Na2Ga2OSe3 (C2), -0.5% uniaxial strain along [010] | DFT-r2SCAN (remark: without LO-TO splitting) | ω_max(Γ): 623 cm⁻¹